ferroelectric o-phase (Pca21) HfO$_{2}$ (001) layer between two grounded W (110) contacts, 8 cation layers thick, bcc W strained to match the film, single domain with abrupt interfaces, polarization relative to cubic fluorite | RPBE on r²SCAN+rVV10 geometries (remark: the same calculation in r2SCAN+rVV10 missed its lab check; includes any change in the interface's bonding) | change in the electron barrier on polarization switching (pointing away from the electrode minus toward it) -0.46 eV
MFM capacitor at 0 V (ferroelectric: tetragonal P4mm PbZr$_{0.5}$Ti$_{0.5}$O$_{3}$ (001), both electrodes: Ir (001)), 17 cation planes thick, ending in PbO, ordered alloy, fcc Ir strained to fit the film, abrupt single-domain model | r²SCAN+rVV10 (remark: this method missed its lab check; includes any change in the interface's bonding) | change in the electron barrier on polarization switching (pointing away from the electrode minus toward it) -0.11 eV | effective screening length -0.006 Å